DFT results

With DFT-PBEsol, we obtain for a B-on-Al substitution in ordered Ga0.5Al0.5Sb (No. 122) (1 in 10) a substitution energy of 1.65 eV.

Calculations on an Y-on-Mo substitution in D019 MoCo3 (1 in 6) with BEEF-vdW (remark: doubtful: it includes the strain energy of another functional's geometry) yield a substitution energy of 0.87 eV.